Computed values

When TiVO4 (space group Pc) is calculated with DFT-PBE, the net magnetization is 0.17 μB per atom.

We ran r2SCAN+rVV10 on a Ti_Zr[0] center in Zr2Ti3N5 (space group C2/m, No. 12) (30-atom cell, μi = μi(pure element)) (remark: doubtful: it includes the strain energy of another functional's geometry) and found that its ΔEf is 0.05 eV.

When ScTaS6 (space group Pm, No. 6) is calculated with DFT (LDA), the atomic volume is 18.1 Å³ per atom.

When a Si_Ga center (site 1 of 2) in Ga2AlAs3 (space group P3m1, No. 156) (1-in-8 replacement) is calculated with DFT-r2SCAN, the theoretical widest gap in the density of states around EF is 0.898 eV and the theoretical energy gap between occupied and unoccupied states is 0.000 eV.

When a V_N[0] center (site 2 of 8) in GaAl7N8 (space group Cm, No. 8) (32-site supercell) is calculated with DFT (LDA), the average outward displacement of the defect's nearest neighbors is -0.064 angstrom and the largest displacement of a host atom is 0.130 angstrom.

We ran DFT-PBEsol on the (110) surface of V2W3 (space group C2/m) (12.3 Å film) and found that its DOS within ~0.2 eV of EF is 0.816 states/eV per atom.

When the (11-20) surface of TiCu (space group P-6m2, No. 187) (4.1-Å-thick slab) is calculated with PET-MAD-S 1.6 (machine-learned potential), the γ_surf is 1.81 J m⁻².

When a neutral S-on-Hf antisite in a sheet of HfS2 (36-atom cell) is calculated with HSE06@PBE (remark: doubtful), the electron affinity (EA) is 4.57 eV.